DFT results

Al3B3Sb4As2 in P3m1, no. 156, -1.6% biaxial strain in the (0001) plane | DFT-r2SCAN | cell length a: 3.860 angstrom | c-axis lattice parameter: 19.79 angstrom | theoretical density: 4.879 g/cm3 | average nearest-neighbour interatomic distance: 2.331 angstrom | shortest Al–X distance (X in the first shell): 2.406 angstrom | first-shell Al bond distance (max.): 2.668 angstrom
Ba4TiRuO8 in Cmmm, -1.5% uniaxial strain along [010] | DFT-HSE06 | cell length a: 5.714 angstrom | b-axis lattice constant: 12.98 angstrom | c-axis lattice parameter: 5.711 angstrom | theoretical density: 6.476 g/cm3 | average nearest-neighbour interatomic distance: 2.173 angstrom | shortest Ba–X distance (X in the first shell): 2.684 angstrom
InGeTe2 in R-3m | DFT-r2SCAN | cell length a: 4.301 angstrom | c-axis lattice parameter: 21.24 angstrom | theoretical density: 6.482 g/cm3 | average nearest-neighbour interatomic distance: 3.026 angstrom
LaCrCl2F4 in I4/mmm | DFT-PBEsol | cell length a: 5.927 angstrom | c-axis lattice parameter: 10.19 angstrom | theoretical density: 3.133 g/cm3 | average nearest-neighbour interatomic distance: 2.055 angstrom | shortest Cl–X distance (X in the first shell): 2.316 angstrom | first-shell Cl bond distance (max.): 2.316 angstrom
La8IrRuZn6 in Cmmm, no. 65, at 1 GPa | DFT-r2SCAN | cell length a: 7.337 angstrom | b-axis lattice constant: 14.81 angstrom | c-axis lattice parameter: 7.334 angstrom | theoretical density: 7.487 g/cm3 | average nearest-neighbour interatomic distance: 3.155 angstrom | shortest Ru–X distance (X in the first shell): 3.144 angstrom
BiSbTe3 in C2/m | DFT-PBEsol | cell length a: 19.22 angstrom | b-axis lattice constant: 4.331 angstrom | c-axis lattice parameter: 7.811 angstrom | theoretical density: 7.352 g/cm3 | average nearest-neighbour interatomic distance: 2.971 angstrom | β (conventional cell): 97.49 °
Nb4Mo3Ru in Pmmm, no. 47, +1% biaxial strain in the (001) plane | DFT-r2SCAN | cell length a: 3.230 angstrom | b-axis lattice constant: 4.580 angstrom | c-axis lattice parameter: 8.990 angstrom | theoretical density: 9.497 g/cm3 | average nearest-neighbour interatomic distance: 2.758 angstrom | shortest Nb–X distance (X in the first shell): 2.740 angstrom
C2N2O6S2 in C2/c, no. 15, at 3 GPa | r²SCAN+D3(BJ) | cell length a: 6.478 angstrom | b-axis lattice constant: 7.513 angstrom | c-axis lattice parameter: 11.13 angstrom | theoretical density: 2.610 g/cm3 | average nearest-neighbour interatomic distance: 1.349 angstrom | shortest C–X distance (X in the first shell): 1.278 angstrom
C34H26 in P-1, no. 2, at 1 GPa | rVV10 | cell length a: 6.246 angstrom | b-axis lattice constant: 7.752 angstrom | c-axis lattice parameter: 11.23 angstrom | theoretical density: 1.366 g/cm3 | average nearest-neighbour interatomic distance: 1.131 angstrom | shortest H–X distance (X in the first shell): 1.087 angstrom
Sn2ZnO2Cl2 in C2/m, no. 12 | r²SCAN+rVV10 | cell length a: 11.73 angstrom | b-axis lattice constant: 3.563 angstrom | c-axis lattice parameter: 7.815 angstrom | theoretical density: 4.987 g/cm3 | average nearest-neighbour interatomic distance: 2.206 angstrom | β (conventional cell): 124.2 °
ordered Mg0.25Hg0.75S0.5Se0.5 in R3m, no. 160, +2% biaxial strain in the (0001) plane | DFT-r2SCAN | cell length a: 4.338 angstrom | c-axis lattice parameter: 40.59 angstrom | theoretical density: 6.388 g/cm3 | average nearest-neighbour interatomic distance: 2.579 angstrom | shortest Hg–X distance (X in the first shell): 2.588 angstrom | first-shell Hg bond distance (max.): 2.701 angstrom
ScPt5In2 in I4/mmm, +0.75% biaxial strain in the (001) plane | DFT-r2SCAN | cell length a: 4.169 angstrom | c-axis lattice parameter: 15.49 angstrom | theoretical density: 15.41 g/cm3 | average nearest-neighbour interatomic distance: 2.813 angstrom | shortest In–X distance (X in the first shell): 2.802 angstrom | first-shell In bond distance (max.): 2.951 angstrom